Simulation summary

With r2SCAN+rVV10, we obtain for the reaction Si2H6(g) → Si2H5* + H* (dissociative adsorption) at the two atoms of one dimer (bare Si and bare Si) on clean Si(001)-(2×1) under −3.0% biaxial strain (lateral cell area of 2.22 nm²) (remark: this method missed its lab check on barriers) an activation barrier (from the adsorbed state) of 0.18 eV, a transition-state energy (relative to the separated reactants) of -0.45 eV, a reverse barrier of 2.09 eV and an overall barrier (largest rise from any state to a later one) of 0.18 eV. Calculations on the reaction ZnEt2 → ZnEt* + Et* (ZnEt2 = diethylzinc) on bare TiN(100) (1.16 nm² cell) with r2SCAN+rVV10 (remark: this method missed its lab check on barriers) yield an activation barrier (from the adsorbed state) of 1.35 eV and a transition-state energy (relative to the separated reactants) of 0.07 eV. Calculations on the reaction AsH3(g) → AsH2* + H* (dissociative adsorption; AsH2 goes to the Si atom and H to the C atom) at the two atoms of one dimer (bare Si and bare C) on clean Si(001)-(2×1) surface (lateral cell area of 2.36 nm²) with HSE06-D3(BJ)//r2SCAN+rVV10 (remark: r2SCAN+rVV10 missed its lab check on barriers) yield an activation barrier (from the adsorbed state) of 0.65 eV, a transition-state energy (relative to the separated reactants) of -0.27 eV and a reverse barrier of 2.51 eV. Calculations on the reaction Ru(C5H5)* + H2 → RuH* + CpH on amorphous Si3N4 with 4.3 NH2 and 4.3 NH per nm², carrying the product of N-H* + RuCp2 → N-Ru(C5H5)* + CpH (slab cell with a surface area of 1.16 nm²) with r2SCAN+rVV10 (remark: not checked against measurements; from a constrained structure, not a true saddle; its edge-sharing tetrahedra may be unusually reactive; one patch of a glass that a learned potential made; the reference surface relaxed to a lower form; the slab has a lower form; the surface rearranged as it relaxed) yield an activation barrier (from the adsorbed state) of 0.72 eV and a transition-state energy (relative to the separated reactants) of 0.63 eV. Calculations on the reaction GeH4(g) → GeH3* + H* (dissociative adsorption) at neighbouring atoms of two dimers in one row (bare Ge and bare Ge) on clean Si(001)-2×1 (2.36 nm² cell) with HSE06-D3(BJ)//r2SCAN+rVV10 (remark: r2SCAN+rVV10 missed its lab check on barriers; a state with two lone dangling bonds may have a lower, spin-polarized form) yield an activation barrier (from the adsorbed state) of 0.64 eV, a transition-state energy (relative to the separated reactants) of 0.16 eV, a reverse barrier of 1.84 eV and an overall barrier (largest rise from any state to a later one) of 0.64 eV. Calculations on the reaction N-H* + MoCp2H2 → N-MoH2(C5H5)* + CpH (MoCp2H2 = bis(cyclopentadienyl)dihydridomolybdenum) on (3 NH2 + 1 NH3) per 4 top Al atoms on AlN(0001) (slab cell with a surface area of 1.00 nm²) with HSE06-D3(BJ)//r2SCAN+rVV10 (remark: r2SCAN+rVV10 missed its lab check on barriers; the polar slab has an unscreened field) yield an activation barrier (from the adsorbed state) of 3.48 eV and a transition-state energy (relative to the separated reactants) of 2.74 eV. With HSE06-D3(BJ)//r2SCAN+rVV10, we obtain for the reaction SiH3Cl → SiH3* + Cl* (opening one of the surface's Si-O bonds) on dried amorphous SiO2 with 1.4 × 10¹⁴ free OH/cm² and strained, exposed surface Si (slab cell with a surface area of 1.45 nm²) (remark: r2SCAN+rVV10 missed its lab check on barriers; an unconfirmed saddle; one patch of a glass that a learned potential made; the slab has a lower form) an activation barrier (from the adsorbed state) of 0.33 eV and a transition-state energy (relative to the separated reactants) of -0.22 eV. Calculations on the etch step *Ni + *Cl → NiCl(g) (the Ni is an adatom, and takes Cl from the terrace) on NiAl(110) with 1.1 Cl per nm² on the terrace (A = 0.92 nm² per surface cell) with RPBE//r2SCAN+rVV10 (remark: not checked against measurements; another form of the site takes a further ligand with no barrier) yield an activation barrier of -0.05 eV and a reverse barrier (from the adsorbed products) of 0.52 eV.